Simulation summary

Task: estimate the r²SCAN result for the sodium barium nitride NaBa2N in R3m.
Answer: formation energy per atom -0.43 eV atom⁻¹

Q: What does r²SCAN give for the lanthanum ruthenium silicide LaRu2Si in Cmcm (remark: the crystal is unstable)?
A: The energy cost of separating out lanthanum as the elemental solid is 0.36 eV per La atom.

Q: What does r²SCAN give for dicalcium plumbide (Ca2Pb) in Pnma?
A: The net magnetic moment μ is 0.00 Bohr magnetons per atom.

Q: What does r²SCAN give for a (20-23)-oriented intermetallic ThCu2Sn surface in P6_3/mmc?
A: The specific surface energy is 1.41 J m⁻².